[r2SCAN] monoclinic FrAgCu2Se2 (C2/m): atomic volume = 32.2 A^3/atom
[HSE06] rhombohedral SrNiF6 (R-3m), at 16 GPa: calculated minimum vertical band gap = 4.062 eV
[HSEsol] Ca3RhC4 (C2/m): calculated VBM–CBM gap = 0.00 eV
[HSE06] rhombohedral WTiS2Se2 (R3m), on the lattice of WSnS2Se2: electronic density of states near the Fermi level (within about 0.2 eV) = 0.236 states/eV per atom
[PBEsol] cubic K2YO6I (Fm-3m), +3% biaxial strain in the (001) plane, other dimensions held: E(ε) − E(0) = 21.44 meV/atom, average in-plane stress (σxx + σyy)/2 (tensile > 0) = 7.825 GPa
[PET-MAD-S 1.6 (machine-learned potential)] Au2CdSiS3Te (Cm): atomic volume = 23.8 A^3/atom
[evGW0@PBEsol] monoclinic Sr2H4SeS3 (Cm), -3% uniaxial strain along [001]: calculated minimum vertical band gap = 5.422 eV
[LDA] orthorhombic Pb3ZnSTe3 (Amm2): reciprocal of the direction-averaged inverse hole effective mass = 0.223 m_e